First-principles data

La3NOS2 (C2/m) (+0.75% shear strain between [100] and [010]) was studied in r2SCAN meta-GGA (remark: without LO-TO splitting), where its highest Γ-point phonon frequency equals 533 cm-1.
Within MACE-MPA-0+D3(BJ) (machine-learned potential), monoclinic HgPtCl6 (C2/m) (+3% uniaxial deformation along [001], cell otherwise fixed) (remark: without LO-TO splitting) is found to have a highest Γ-point phonon frequency of 330 cm-1.
Ge2Pb5C (Pmm2) was studied in DFT (PBEsol) (remark: without LO-TO splitting), where its highest Γ-point phonon frequency equals 652 cm-1.
Fr2CuAgTiS4 (C222) was studied in r²SCAN+D3(BJ)-ATM (remark: without LO-TO splitting), where its highest Γ-point phonon frequency equals 422 cm-1.
Within rVV10, rhombohedral Sc2CF2 (R-3m) (under biaxial strain of +2.25% in the (0001) plane) (remark: without LO-TO splitting) is found to have a highest Γ-point phonon frequency of 622 cm-1.
Within r²SCAN+D3(BJ), rhombohedral ordered In0.75Ga0.25Se (R3m) (+1.6% strain applied along the [11-20] axis) (remark: without LO-TO splitting) is found to have a highest Γ-point phonon frequency of 260 cm-1.
Within HSE06 hybrid DFT, trigonal SrCaHg2Sn2 (P3m1) (remark: without LO-TO splitting) is found to have a highest Γ-point phonon frequency of 175 cm-1.
Within PET-MAD-S 1.6 (machine-learned potential), Pb4SnS4Se (R-3m) (remark: without LO-TO splitting) is found to have a highest Γ-point phonon frequency of 250 cm-1.